{"compound": "hydroxylated rutile SnO2(110), with 4.7 terminal OH and 4.7 bridging OH per nm²", "system": "reaction O-H* + SnH4 → O-SnH3* + H2 (first ligand exchange), 1.29 nm² cell", "method": "ωB97M-V//r2SCAN+rVV10", "remark": "not checked against measurements; sensitive to the slab's thickness", "adsorption energy before reaction (negative if bound) [eV]": -0.33, "reaction energy from separated reactants to separated products [eV]": -0.16, "energy of reaction from isolated reactants to isolated products, at the best site identified [eV]": -0.40, "energy change from separated reactants to products still adsorbed on the surface [eV]": -0.25, "energy required to desorb the gaseous product [eV]": 0.09}
{"compound": "amorphous-phase Ga2O3", "system": "Ga atom (with a share of the trapped electrons; neighbours O at 1.92, 1.95 and 1.97 Å; H at 1.95 Å; nearest metal Ga at 2.48 Å; 1.46 Å from the defect) at an O vacancy holding one H (charge -1; as H on metal; the missing O was bonded to 3 Ga; nearest metals Ga at 1.5 Å, Ga at 1.8 Å, Ga at 2.2 Å, Ga at 3.3 Å and Ga at 3.4 Å)", "method": "r2SCAN ΔSCF", "remark": "not checked against measurements; a learned potential made the glass; metals trap two of the electrons; without the cell's charged background, about 0.2 eV higher per unit of positive charge", "Ga 2p binding energy relative to the average for gallium in the defect-free film [eV]": -0.44}
{"compound": "[Ba(H2O)9]²⁺ + C2H3O2⁻ = [Ba(C2H3O2)(H2O)8]⁺ + H2O (aqueous)", "system": "ligand, in any protonation state: acetate", "method": "PBE0-D3(BJ)/SMD//B3LYP-D4 with no outer waters", "remark": "the same calculation in ωB97M-V/SMD missed its lab check; the method's mean absolute error on like measurements is 10.0 log units", "log10 of the stability constant at 25 °C": 3.2}
{"compound": "Pca2₁ HfO2 with 6.25% Mg on cation sites, compensated by vacancies on 3.12% of O sites", "system": "(111) film, +2% biaxial strain, one Hf30Mg2O62 SQS, lowest-barrier unconstrained switching path found, 32 f.u.", "method": "LDA", "remark": "not checked against measurements", "transition-state energy for polarization switching, relative to the initial polar state [meV per formula unit]": 21.8}
{"compound": "clean β-Si3N4(0001) surface", "system": "surface Si atom (bonded to 3 N, and to O of the adsorbate; 0.3 Å below the adsorbate-free surface's top heavy atom) beside intact adsorbed AlMe2(OiPr), coverage = 0.67/nm2", "method": "HSE06 ΔSCF on r2SCAN+rVV10 geometries", "remark": "its lab check passed, but had no case like this; the surface is metastable, as it has a lower form; at best metastable, as a reacted form is lower", "BE(Si 2p3/2) relative to E_vac of the surface prior to adsorption (single-line experimental calibration) [eV]": 108.03, "Si 2p3/2 relative binding energy (substrate line set to zero) [eV]": 1.22}
{"compound": "clean InAs(001)-(2×4)β2", "system": "reaction CBr4(g) → CBr3* + Br* (dissociative adsorption; CBr3 goes to the As atom and Br to the In atom) at a threefold atom at the trench's edge and the dimer atom that it bears (bare In and bare As), lateral cell area of 2.96 nm²", "method": "RPBE//r2SCAN+rVV10", "remark": "not checked against measurements", "adsorption energy before reaction (negative if bound) [eV]": 0.11, "reaction energy from separated reactants to product [eV]": -1.25}
{"compound": "Pca2₁ HfO2 with 12.5% Sc on cation sites, compensated by vacancies on 3.12% of O sites", "system": "in-plane lattice fixed to the polar phase's (001) plane at 0% biaxial strain, most stable orientation of this phase, one Hf28Sc4O62 special quasirandom structure", "method": "r2SCAN+rVV10", "remark": "not checked against measurements", "relative energy (polar Pca2_1 film = 0) [meV per formula unit]": 0.0}
{"compound": "rutile germanium dioxide", "space_group": "P42/mnm", "system": "Ir substituting for Ge, μ_tot(q = 0) = 1 μB, μ_tot(q = -1) = 0 μB", "method": "r2SCAN + one-dimensional multiphonon theory with HSE06 coupling", "remark": "other routes probably dominate; such values missed their lab check badly, and real capture can be far faster", "direct NMP electron capture cross section, 300 K, charge state 0 [cm²]": 7.2e-24, "hole capture cross-section σp at room temperature via direct multiphonon emission, defect charge q = -1 before capture [cm²]": 1.1e-18}
{"compound": "Si0.5Ge0.5(100)-(2×1), with one H on each dimer atom", "system": "C atom (in C2H2; bonded to H and C, and to Ge of the surface) of reacted C2H2 (inserted into a surface Ge-Si bond), coverage 0.82 per nm²", "method": "r2SCAN ΔSCF on r2SCAN+rVV10 geometries", "remark": "not checked against measurements; one random arrangement of the alloy; other products may be lower; less sure, as electrons probably drifted into a level that the hole pulls down", "shift in carbon 1s binding energy from that of carbon bonded to hydrogen and carbon in C2H2 vapor [eV]": -2.87, "core-hole screening contribution to the C 1s binding-energy shift relative to C bonded to H and C in gaseous C2H2 [eV]": -3.47}
{"compound": "nitrogen substituting for oxygen near the interface of amorphous Al2O3 on amorphous InGaZn4O7", "system": "interface 1, depth 0.3 Å into a-Al2O3, CN(Al) = 1, CN(Ga) = 1, CN(Zn) = 2", "method": "TASK", "remark": "one site in one model; the glass itself may hold the carrier; includes a wider rearrangement of the stack; not converged with the cell's size; the same calculation in HSE06 missed its lab check", "(+4/+2) charge transition level above the VBM of amorphous InGaZn4O7 [eV]": 0.08, "(+2/+1) charge transition level above the VBM of amorphous InGaZn4O7 [eV]": 0.28}
{"compound": "a-HfO2/a-In2O3 stack", "system": "O atom (bonded to 3 In at 2.04 to 2.11 Å; 2.9 Å from the defect's centre; 3.2 Å into the amorphous In2O3 from the interface) at an In vacancy with added 3 H (charge 0; 3.4 Å into the amorphous In2O3 from the interface) in a stack", "method": "HSE06 ΔSCF", "remark": "atoms' shifts narrowly missed their lab check; one small model of the interface; includes a wider rearrangement of the stack", "ΔBE (O 1s, same atom, with defect minus without) [eV]": -0.15}
{"compound": "AsH3 adsorbed on hydroxylated bixbyite In2O3(111), with 3.4 bridging OH per nm²", "system": "coverage 0.56 per nm², intact", "method": "r2SCAN+rVV10", "adsorption-induced deformation energy of the surface [eV]": 0.07, "adsorbate distortion energy [eV]": 0.03, "interaction energy of adsorbate and substrate frozen in their adsorbed geometries [eV]": -0.65, "adsorption energy contribution from nonlocal vdW correlation [eV]": -0.20, "ΔZPE_ads [eV]": 0.06, "highest harmonic wavenumber of the adsorbate [cm-1]": 2263}